PET-OMat-S (machine-learned potential) run on hexagonal MnBe2 in #194 finished: formation energy per atom = -0.30 eV per atom
HSE06@PBE run on CdMgSSe in P3m1 finished: theoretical minimum direct band gap = 2.650 eV
GGA-PBE run on hexagonal SnPtNd in #189 finished: highest spin magnetic moment among all atomic sites = 3.032 μ_B
r²SCAN run on tetragonal HfGeO4 in #113 finished: minimum optical phonon frequency ω_min at the Γ point (imaginary modes negative) = 93.99 1/cm